According to scalar-relativistic r2SCAN, an isolated Co⁰–Pb⁰ atom pair (sign convention: + for a positive Pb end, state: lowest found) has a dipole moment (1.4 Å apart) of 0.91 D, a dipole moment (1.5 Å apart) of 0.62 D, a dipole moment (1.6 Å apart) of 0.13 D, a dipole moment (1.8 Å apart) of -0.20 D, a dipole moment (2 Å apart) of -0.27 D and a dipole moment (2.2 Å apart) of -0.29 D.
At the ωB97M-V without VV10//ωB97X-D3(BJ) level, gaseous FeH(CO)3 (name: tricarbonylhydridoiron) shows a dipole moment of 0.53 D.
At the scalar-relativistic r2SCAN level, an isolated Nb⁰–Rh⁰ atom pair (sign convention: + for a positive Rh end, state: lowest found) shows a dipole moment (0.7 Å apart) of -2.07 D, a dipole moment (0.8 Å apart) of -3.13 D, a dipole moment (0.9 Å apart) of -3.32 D, a dipole moment (1 Å apart) of -3.36 D, a dipole moment (1.1 Å apart) of -3.08 D and a dipole moment (1.2 Å apart) of -1.09 D.
According to ωB97M-V without VV10//ωB97X-D3(BJ), gaseous HfCl(NH2)3 (name: triamidochlorohafnium) has a dipole moment of 2.66 D.
According to PBE0-D3(BJ), gaseous Al(N(CH3)2)2I has a dipole moment of 2.17 D, a HOMO energy of -6.25 eV, a calculated HOMO-LUMO gap of 5.71 eV, a zero-point energy of 436.2 kJ/mol and a standard entropy at 298 K of 458 J/(mol K).
At the PBE0-D3(BJ) level, gaseous Rh(acnac)3 (acnac: 4-methylamino-3-penten-2-onato) shows a dipole moment of 2.69 D, a HOMO energy of -5.12 eV, a calculated HOMO-LUMO gap of 4.49 eV, a zero-point energy of 1221.2 kJ/mol, a standard entropy at 298 K of 758 J/(mol K) and a harmonic wavenumber of the strongest infrared band of 1570 cm-1.
According to PBE0-D3(BJ), gaseous BMe2(NC4H8) (NC4H8: pyrrolidino) has a dipole moment of 1.66 D, a HOMO energy of -6.69 eV, a calculated HOMO-LUMO gap of 6.46 eV, a zero-point energy of 520.0 kJ/mol, a standard entropy at 298 K of 395 J/(mol K) and a harmonic wavenumber of the strongest infrared band of 1506 cm-1.
According to rev-vdW-DF2, gaseous CuC7H12N3, the monomer of Cu2(C7H12N3)2 (C7H12N3 has SMILES C1CN=C2[N-]CCCN2C1) (from the crystal with space group P21/c, 2 formula units per primitive cell) has a dipole moment of 1.62 D and a lowest harmonic wavenumber of 76 cm-1.
At the scalar-relativistic r2SCAN level, an isolated pair of neutral C and F atoms (lowest electronic state found, positive if the F end is positive) shows a dipole moment (0.05 Å apart) of 0.35 D, a dipole moment (0.07 Å apart) of -0.49 D, a dipole moment (0.1 Å apart) of -0.90 D, a dipole moment (0.125 Å apart) of -1.21 D, a dipole moment (0.15 Å apart) of -0.44 D and a dipole moment (0.2 Å apart) of -0.78 D.
According to ωB97M-V without VV10//ωB97X-D3(BJ), gaseous SbO(OH) (name: hydroxooxoantimony) has a dipole moment of 2.81 D.
At the PBE0-D3(BJ) level, gaseous InMe2(OAc) shows a dipole moment of 0.51 D, a HOMO energy of -7.59 eV, a calculated HOMO-LUMO gap of 7.10 eV, a zero-point energy of 321.0 kJ/mol, a standard entropy at 298 K of 452 J/(mol K) and a harmonic wavenumber of the strongest infrared band of 1514 cm-1.
According to rev-vdW-DF2, gaseous NbF5, the monomer of Nb4F20 (from the crystal with space group C2/m, 1 formula unit per primitive cell) has a dipole moment of 0.00 D and a lowest harmonic wavenumber of 96 cm-1.
At the ωB97X-D3(BJ) level, gaseous Mo(CH3CH(CH3)O)F5 shows a dipole moment of 5.73 D.
According to scalar-relativistic r2SCAN, an isolated He⁰–Pb⁰ atom pair (sign convention: + for a positive Pb end, state: lowest found) has a dipole moment (0.1 Å apart) of -0.21 D, a dipole moment (0.125 Å apart) of -0.20 D, a dipole moment (0.15 Å apart) of -0.21 D, a dipole moment (0.2 Å apart) of -0.29 D, a dipole moment (0.25 Å apart) of -0.43 D and a dipole moment (0.3 Å apart) of -0.56 D.
According to ωB97X-D3(BJ), gaseous W(OSiH2OSiH2Cl)Cl4 has a dipole moment of 2.80 D.
According to PBE0-D3(BJ), gaseous [La(OEt)3]2 has a dipole moment of 0.01 D, a HOMO energy of -6.99 eV, a calculated HOMO-LUMO gap of 6.35 eV, a zero-point energy of 1092.5 kJ/mol, a standard entropy at 298 K of 875 J/(mol K) and a harmonic wavenumber of the strongest infrared band of 1170 cm-1.
According to ωB97X-D3(BJ), gaseous Ru(Si(OSiH3)3)(C2H5)(CH3)Cp(CO) has a dipole moment of 3.56 D.
According to ωB97M-V without VV10//ωB97X-D3(BJ), gaseous Si(nBu)F3 (name: butyltrifluorosilane) has a dipole moment of 2.72 D.
According to scalar-relativistic r2SCAN, an isolated pair of neutral Ni and Ga atoms (lowest electronic state found, positive if the Ga end is positive) has a dipole moment (0.25 Å apart) of -2.98 D, a dipole moment (0.3 Å apart) of -0.63 D, a dipole moment (0.35 Å apart) of 0.12 D, a dipole moment (0.4 Å apart) of 0.41 D, a dipole moment (0.45 Å apart) of 0.56 D and a dipole moment (0.5 Å apart) of 0.71 D.
At the ωB97M-V without VV10//ωB97X-D3(BJ) level, gaseous MgMe(NH2) (name: amido(methyl)magnesium) shows a dipole moment of 0.18 D.
According to ωB97M-V without VV10//ωB97X-D3(BJ), gaseous Hf(SH) (name: (sulfanyl)hafnium) has a dipole moment of 1.90 D.
According to scalar-relativistic r2SCAN, an isolated Sr⁰–Ag⁰ atom pair (sign convention: + for a positive Ag end, state: lowest found) has a dipole moment (0.7 Å apart) of -5.31 D, a dipole moment (0.8 Å apart) of -4.58 D, a dipole moment (0.9 Å apart) of -4.72 D, a dipole moment (1 Å apart) of -5.19 D, a dipole moment (1.1 Å apart) of -5.68 D and a dipole moment (1.2 Å apart) of -6.08 D.
At the rev-vdW-DF2 level, gaseous In3(C2H6Sb)3(Me)6 (C2H6Sb has SMILES [CH3][Sb-][CH3]) (from the crystal with space group P21/c, 4 formula units per primitive cell) shows a dipole moment of 0.40 D, a lowest harmonic wavenumber of 7 cm-1, a mean In-C bond length of 2.191 Å and a mean In-Sb bond length of 2.906 Å.
According to PBE0-D3(BJ), gaseous P(OtBu)3 has a dipole moment of 0.92 D, a HOMO energy of -6.36 eV, a calculated HOMO-LUMO gap of 6.16 eV, a zero-point energy of 998.6 kJ/mol, a standard entropy at 298 K of 609 J/(mol K) and a harmonic wavenumber of the strongest infrared band of 992 cm-1.
At the ωB97M-V without VV10//ωB97X-D3(BJ) level, gaseous SnCl3(dmae) (name: trichloro(2-dimethylaminoethoxo)tin) shows a dipole moment of 7.51 D.
According to scalar-relativistic r2SCAN, an isolated B⁰–Mo⁰ atom pair (sign convention: + for a positive Mo end, state: lowest found) has a dipole moment (1.5 Å apart) of 4.25 D and a dipole moment (1.6 Å apart) of 4.26 D.
At the scalar-relativistic r2SCAN level, an isolated pair of neutral Ir and Pb atoms (lowest electronic state found, positive if the Pb end is positive) shows a dipole moment (1 Å apart) of 1.05 D, a dipole moment (1.1 Å apart) of 0.34 D, a dipole moment (1.2 Å apart) of 0.42 D, a dipole moment (1.3 Å apart) of 0.72 D, a dipole moment (1.4 Å apart) of 0.98 D and a dipole moment (1.5 Å apart) of 1.10 D.
According to PBE0-D3(BJ), gaseous TiMe4 has a dipole moment of 0.01 D, a HOMO energy of -7.53 eV, a calculated HOMO-LUMO gap of 6.23 eV, a zero-point energy of 356.3 kJ/mol, a standard entropy at 298 K of 414 J/(mol K) and a harmonic wavenumber of the strongest infrared band of 595 cm-1.
According to PBE0-D3(BJ), gaseous WO2Et2 has a dipole moment of 4.42 D, a HOMO energy of -8.12 eV, a calculated HOMO-LUMO gap of 5.94 eV, a zero-point energy of 354.5 kJ/mol, a standard entropy at 298 K of 427 J/(mol K) and a harmonic wavenumber of the strongest infrared band of 1015 cm-1.
At the ωB97X-D3(BJ) level, gaseous Mo(SiH3)Cl3 shows a dipole moment of 0.26 D.
According to scalar-relativistic r2SCAN, an isolated Mg⁰–Ti⁰ atom pair (sign convention: + for a positive Ti end, state: lowest found) has a dipole moment (0.15 Å apart) of -1.60 D, a dipole moment (0.2 Å apart) of -1.80 D, a dipole moment (0.25 Å apart) of -1.68 D, a dipole moment (0.3 Å apart) of 4.96 D, a dipole moment (0.35 Å apart) of 2.89 D and a dipole moment (0.4 Å apart) of 2.39 D.
According to PBE0-D3(BJ), gaseous AlH(NMe2)2 has a dipole moment of 0.84 D, a HOMO energy of -5.97 eV, a calculated HOMO-LUMO gap of 5.71 eV, a zero-point energy of 450.6 kJ/mol, a standard entropy at 298 K of 410 J/(mol K) and a harmonic wavenumber of the strongest infrared band of 2973 cm-1.